bromine-doped P6₃mc ZnO with 1.39% substitution on the oxygen sublattice (5.9×10²⁰ dopant atoms/cm³), neutral dopants arranged periodically, fixed undoped r2SCAN cell, without spin-orbit interaction | r²SCAN (remark: not checked against measurements) | Fermi level relative to the conduction band minimum of the undoped host at the same electron concentration with a jellium background: 0.872 eV
F-43m AlP containing 3.8×10²⁰ cm⁻³ of Se_P defects (1.56% of P sites), neutral dopants arranged periodically, fixed undoped r2SCAN cell, without spin-orbit interaction | r²SCAN (remark: not checked against measurements) | Fermi level relative to the conduction band minimum of the undoped host at the same electron concentration with a jellium background: 0.234 eV
Si-site P-doped Si3Ge (P-4m2, P/(P+Si) = 0.521%, N_P = 1.9×10²⁰ cm⁻³), ordered alloy, periodic neutral doping, site next to 4 Si atoms, host r2SCAN lattice (no dopant-induced strain), site symmetry -42m, without spin-orbit coupling | r²SCAN (remark: not checked against measurements; another form is close in energy, and other methods may prefer it; the sampled k-points may miss some valleys) | Fermi level relative to the conduction band minimum of the undoped host at the same electron concentration with a jellium background: 0.225 eV
Nb_Mg-doped MgZnO2 (Pmc21) at 6.25% site fraction, 1.3×10²¹ Nb/cm³, atomically ordered alloy, neutral dopants on a regular lattice, r2SCAN cell of the dopant-free crystal, SOC off | HSE06 on r²SCAN geometries (remark: not checked against measurements) | electron Fermi energy (EF − Ec) from the unperturbed host band structure at the same carrier concentration: 1.103 eV | Fermi-level DOS of the undoped crystal in the rigid-band approximation (RBA) at the same electron density n: 2.2e+21 per eV per cm³
Ce_Mg-doped MgZnO2 (Pmc21) at 12.5% site fraction, 2.6×10²¹ Ce/cm³, atomically ordered alloy, neutral dopants on a regular lattice, r2SCAN cell of the dopant-free crystal, SOC off | HSE06 on r²SCAN geometries (remark: not checked against measurements; the Fermi level is uncertain) | EF − E_CBM: 1.568 eV
MgZnO2 (Pmc21) with Al on 3.12% of the Mg sites (6.6×10²⁰ cm⁻³), ordered alloy, periodic array of neutral dopants, at the undoped r2SCAN lattice, no spin-orbit coupling | LAK on r²SCAN geometries (remark: not checked against measurements) | electron Fermi energy (EF − Ec) from the unperturbed host band structure at the same carrier concentration: 0.740 eV | Fermi-level DOS of the undoped crystal in the rigid-band approximation (RBA) at the same electron density n: 1.6e+21 per eV per cm³
cubic SrTiO3 (Pm-3m) with H/(H+O) = 4.17% (2.1×10²¹ cm⁻³), neutral dopants arranged periodically, fixed undoped r2SCAN cell, without spin-orbit interaction | LAK on r²SCAN geometries (remark: not checked against measurements) | electron Fermi energy (EF − Ec) from the unperturbed host band structure at the same carrier concentration: 0.214 eV | Fermi-level DOS of the undoped crystal in the rigid-band approximation (RBA) at the same electron density n: 1.7e+22 per eV per cm³
wurtzite CdS (P63mc) with In on 6.25% of the Cd sites (1.2×10²¹ cm⁻³), periodic array of neutral dopants, at the undoped r2SCAN+rVV10 lattice, no spin-orbit coupling | r²SCAN (remark: not checked against measurements) | electron Fermi energy (EF − Ec) from the unperturbed host band structure at the same carrier concentration: 1.348 eV | Fermi-level DOS of the undoped crystal in the rigid-band approximation (RBA) at the same electron density n: 2.3e+21 per eV per cm³
GaAlAs2 (P-4m2) at a substitutional S doping level of 1.4×10²¹/cm³ (6.25% of As positions), atomically ordered alloy, neutral dopants on a regular lattice, r2SCAN cell of the dopant-free crystal, SOC off | TASK on r²SCAN geometries (remark: not checked against measurements; the sampled k-points may miss some valleys) | Fermi level relative to the conduction band minimum of the undoped host at the same electron concentration with a jellium background: 0.587 eV
wurtzite CdS (P63mc) with Cl on 6.25% of the S sites (1.2×10²¹ cm⁻³), periodic array of neutral dopants, at the undoped r2SCAN+rVV10 lattice, no spin-orbit coupling | TASK on r²SCAN geometries (remark: not checked against measurements) | EF − E_CBM: 1.167 eV
GaP (F-43m) with S on 3.12% of the P sites (7.7×10²⁰ cm⁻³), periodic array of neutral dopants, at the undoped r2SCAN lattice, no spin-orbit coupling | HSE06 on r²SCAN geometries (remark: not checked against measurements; the sampled k-points may miss some valleys) | EF − E_CBM: 0.241 eV
GaAlAs2 (P-4m2) with Si on 6.25% of the Al sites (6.8×10²⁰ cm⁻³), ordered alloy, periodic array of neutral dopants, at the undoped r2SCAN lattice, no spin-orbit coupling | TASK on r²SCAN geometries (remark: not checked against measurements) | electron Fermi energy (EF − Ec) from the unperturbed host band structure at the same carrier concentration: 0.464 eV | Fermi-level DOS of the undoped crystal in the rigid-band approximation (RBA) at the same electron density n: 4.3e+21 per eV per cm³